Computed values

When the ScBr₃···(CH₃)₃CNH₂ reactant complex on the gas-phase protonolysis pathway to Sc((CH₃)₃CNH)Br₂ + HBr (total electron spin 0) is calculated with r2SCAN-D4//ωB97X-D3(BJ) (remark: not checked against measurements), the H − H(separated reactants) at 298 K is -171.3 kJ mol⁻¹.